Simulation summary

Within GGA-PBEsol, Ti$_3$Fe$_2$Ag (P4/mmm) is found to have a density of states within about 0.2 eV of the Fermi energy of 0.709 states/eV per atom, a shear modulus (VRH average) of 67.13 GPa, a polycrystalline Young's modulus (Hill) of 177.1 GPa, a second-order elastic constant C$_{11}$ of 312.0 GPa, a second-order elastic constant C$_{12}$ of 80.85 GPa and a second-order elastic constant C$_{13}$ of 118.8 GPa.
Ta$_2$W$_3$Mo$_2$ (R-3m) (+2% (0001) biaxial strain) was studied in r²SCAN+SOC, where its density of states within about 0.2 eV of the Fermi energy equals 0.387 states/eV per atom.
Fe$_3$CoPdMn (P3m1) was studied in LDA, where its density of states within about 0.2 eV of the Fermi energy equals 1.287 states/eV per atom, its spin polarisation in the vicinity of the Fermi level equals -25.26 % and its maximum local spin moment equals 3.103 μ_B.
Within r²SCAN+rVV10, RhAu4 (Immm) is found to have a density of states within about 0.2 eV of the Fermi energy of 0.754 states/eV per atom.
Within GGA-PBEsol, MnFeF$_6$ (R-3) (with the lattice vectors of MnNiF$_6$) is found to have a density of states within about 0.2 eV of the Fermi energy of 0.697 states/eV per atom, a spin polarisation in the vicinity of the Fermi level of -94.87 %, a shear modulus (VRH average) of 38.02 GPa, a polycrystalline Young's modulus (Hill) of 84.16 GPa, a second-order elastic constant C$_{11}$ of 75.95 GPa and a second-order elastic constant C$_{12}$ of -16.04 GPa.
Within LDA (VWN), EuPdGe$_3$ (I4mm) (remark: doubtful: the average over energy may be far from the value at the Fermi level itself, and can even change the other way) is found to have a density of states within about 0.2 eV of the Fermi energy of 0.696 states/eV per atom and a spin polarisation in the vicinity of the Fermi level of 51.05 %.
TiMoZrS$_3$Se$_3$ (R3) was studied in TASK, where its density of states within about 0.2 eV of the Fermi energy equals 0.307 states/eV per atom, its spin polarisation in the vicinity of the Fermi level equals 98.18 % and its maximum local spin moment equals 1.839 μ_B.
Within r²SCAN, Cu$_3$Rh (P6$_3$/mmc) is found to have a density of states within about 0.2 eV of the Fermi energy of 0.766 states/eV per atom.
La2AsBr2 (P-3m1) was studied in SG4, where its density of states within about 0.2 eV of the Fermi energy equals 0.363 states/eV per atom.
Within GGA-PBEsol, Co$_4$Pt$_3$ (Imm2) is found to have a density of states within about 0.2 eV of the Fermi energy of 1.044 states/eV per atom, a spin polarisation in the vicinity of the Fermi level of -59.32 % and a maximum local spin moment of 1.813 μ_B.
MgCuPI (Pmm2) was studied in r²SCAN, where its density of states within about 0.2 eV of the Fermi energy equals 0.473 states/eV per atom and its mean Fermi speed equals 3.295 10⁵ m/s.
CdSc$_2$CSn (P4/mmm) was studied in HSE12s, where its density of states within about 0.2 eV of the Fermi energy equals 0.166 states/eV per atom.
Sc$_3$NbCo$_4$ (P4/mmm) was studied in r²SCAN, where its density of states within about 0.2 eV of the Fermi energy equals 0.488 states/eV per atom, its spin polarisation in the vicinity of the Fermi level equals 62.03 % and its maximum local spin moment equals 1.342 μ_B.
Within MS1, Ba$_2$PdHg$_3$Ga$_4$ (P-4m2) is found to have a density of states within about 0.2 eV of the Fermi energy of 0.443 states/eV per atom.
Within r²SCAN, Rb2Sc2Bi2Te (I4/mmm) is found to have a density of states within about 0.2 eV of the Fermi energy of 0.259 states/eV per atom.
HfTiNbSn (P4mm) (+0.8% (001) biaxial strain) was studied in TASK, where its density of states within about 0.2 eV of the Fermi energy equals 0.577 states/eV per atom and its mean Fermi speed equals 4.260 10⁵ m/s.